Crystal  Space group  Functional  E_f [eV per atom]
cubic Ag1 Au1 Ca2  Fm-3m, no. 225  PET-OMAD-S (machine-learned potential)  -0.53
triclinic B1 Ba1 O3  P1, no. 1  MACE-MPA-0 (machine-learned potential)  -2.53